Simulation summary

211 MAX phase AlCTi$_2$, Nb-for-Ti substitution, substituted fraction x = 1/16; TM; density of states within about 0.4 eV of the Fermi level: 0.388 states/eV per atom
Au$_2$Ni$_3$Sn$_2$(0001) surface in R$\bar{3}$m, 13.5 Å thick; HSE12s (remark: doubtful: it includes the strain energy of another functional's geometry); surface energy: 1.05 J/m²
Y6PtZn5 in Cmmm, (010) surface, 14.9 Å film; HSE12s; work function: 3.58 eV
U2O2Te(101) surface in #139, thickness t = 11.1 Å; GGA-PBEsol; surface energy: 1.18 J/m²
GaPPd$_5$ in P4/mmm, Zn-for-Ga substitution, substituted fraction x = 1/4; PET-OMat-S (machine-learned potential); substitution energy: 0.38 eV
Al$_8$CuRh$_2$ in C2/m, Si-for-Al substitution (13-fold site), substituted fraction x = 1/24; GGA-PBEsol; substitution energy: 0.13 eV
CuRb$_2$S$_4$V(010) surface in Fddd, 9.9 Å thick; MACE-MPA-0 (machine-learned potential); surface energy: 0.25 J/m²
BaMgS$_2$(010) surface in Pmmn, 12.5 Å thick; WC; ionization potential: 4.59 eV
ordered AlP$_{0.2}$Sb$_{0.8}$(100) surface in I$\bar{4}$, 9.5 Å thick; HSE06; calculated smallest direct gap: 0.796 eV
CdGeLi$_2$S$_4$ in Pmn2$_1$, neutral Li-on-Ge antisite defect, 32-atom supercell, elemental reference states; GGA-PBEsol; formation energy: 3.04 eV
C$_2$InPTi$_4$(11$\bar{2}$0) surface in P$\bar{6}$m2, 4.7 Å thick; r²SCAN; density of states within about 0.2 eV of the Fermi level: 0.610 states/eV per atom
InPd in C2/m, Pb-for-In substitution (next to 5 In and 6 Pd), substituted fraction x = 1/15; GGA-PBEsol; substitution energy: 0.60 eV